Calculated properties

Sr2LaNbN4 (Pmn21), neutral Nb vacancy, 32-atom cell
functional: DFT-PBEsol
total spin magnetic moment of the cell: 5 μ_B

FeSO4 (Pnma), Al substituting for Fe, 1 in 8
functional: DFT (r2SCAN)
total spin magnetic moment of the cell: 27 μ_B
largest single-site spin moment (m_max): 3.471 μ_B

Bi1 Cs1 Na1 Tl1 (No. 160), Tl_i⁰, 32-atom cell
functional: HSEsol
remark: doubtful
total spin magnetic moment of the cell: 0.958 μ_B

Ba2 Nb2 O7 (No. 4), Sc_Ba (12-fold site), 1 in 8
functional: r2SCAN+D3(BJ)-ATM
remark: doubtful
total spin magnetic moment of the cell: 0.333 μ_B
largest single-site spin moment (m_max): 0.055 μ_B

Fe2CrO5 (C2/c), neutral Fe vacancy, 48-atom cell
functional: HISS
remark: doubtful: the cells may be in different spin or electronic states, so their differences needn't come from the stated change
total spin magnetic moment of the cell: 2 μ_B
largest single-site spin moment (m_max): 2.574 μ_B

Cd1 P2 Rb4 (No. 166), Si_P, 1 in 8
functional: DFT-PBEsol
total spin magnetic moment of the cell: 1 μ_B
largest single-site spin moment (m_max): 0.174 μ_B

Zn3Se2Te (I-4m2), Bi substituting for Se, 1 in 10
functional: DFT-PBEsol
remark: doubtful
total spin magnetic moment of the cell: 0.300 μ_B
largest single-site spin moment (m_max): 0.056 μ_B

Mo1 S1 Te1 (No. 187), V_S⁰, 54-atom cell
functional: r2SCAN+rVV10
remark: doubtful: the moment doesn't fit the electron count, so bands are partly filled on this k-mesh
total spin magnetic moment of the cell: 3.507 μ_B
largest single-site spin moment (m_max): 0.793 μ_B

Al1 Co1 Mn2 (No. 216), W_Mn (next to 4 Co and 4 Mn), 1 in 16
functional: DFT (r2SCAN)
total spin magnetic moment of the cell: 63 μ_B
largest single-site spin moment (m_max): 3.799 μ_B

Ac3 I1 O4 (No. 123), Te_I, 1 in 4
functional: DFT (LDA)
remark: doubtful: the moment doesn't fit the electron count, so bands are partly filled on this k-mesh
total spin magnetic moment of the cell: 0.800 μ_B
largest single-site spin moment (m_max): 0.192 μ_B

Ga1 Hg1 I1 Te1, Cd_Ga in a sheet, 1 in 9
functional: DFT (LDA)
remark: doubtful: the moment doesn't fit the electron count, so bands are partly filled on this k-mesh
total spin magnetic moment of the cell: 0.500 μ_B
largest single-site spin moment (m_max): 0.105 μ_B

As2Te3, Cl substituting for Te (3-fold site) in a sheet, 16.7% Cl
functional: hybrid DFT (HSE06)
remark: doubtful
total spin magnetic moment of the cell: 0.000 μ_B
largest single-site spin moment (m_max): 0.000 μ_B